Q: What does DFT-HSE06 give for the neutral Va(Te) defect (site 1 of 4) in trigonal MgCd2SeTe2 [P3m1] (36-atom cell, from the pure elements) (remark: doubtful: it includes the strain energy of another functional's geometry)?
A: The defect formation energy is 3.47 eV.

Task: estimate the DFT-HSE06 result for a neutral Ge interstitial in Ba2Ag4Sn3Ge [P-4m2] (30-atom cell, from the pure elements) (remark: doubtful: it includes the strain energy of another functional's geometry).
Answer: defect formation energy 1.70 eV

Q: What does DFT (LDA) give for a neutral O interstitial in InGa5P3As3 [Pmm2] (24-atom cell, from the pure elements) (remark: doubtful: it includes the strain energy of another functional's geometry)?
A: The defect formation energy is -2.00 eV.

Q: What does DFT-HSE06 give for the neutral Va(W) defect (next to 4 Mo and 4 Ta) in orthorhombic TaW4Mo3 [Pmmm] (32-atom cell, from the pure elements) (remark: doubtful: it includes the strain energy of another functional's geometry)?
A: The defect formation energy is 3.92 eV.